Computed values

Q: What does HISS give for near-interface oxygen vacancy in a-SiO2/a-InGaZnO4, structural model 2 (5.7 Å into the amorphous SiO2 from interface 1, at a site bonded to 2 Si) (remark: one site in one model; the same calculation in HSE06 missed its lab check)?
A: The defect level (+2/0) above E_V of a-InGaZnO4 is 2.10 eV.

Q: What does HISS give for an O vacancy whose neighbors include 2 N in place of 2 O, near the interface of a-Al2O3 on a-InGaZnO4 (2.0 Å into the amorphous Al2O3 from interface 1) (remark: one site in one model; a metastable level in HSE06; includes a wider rearrangement of the stack; the same calculation in HSE06 missed its lab check)?
A: The defect level (+3/+2) above E_V of a-InGaZnO4 is 2.23 eV and the defect level (+2/+1) above E_V of a-InGaZnO4 is 2.05 eV.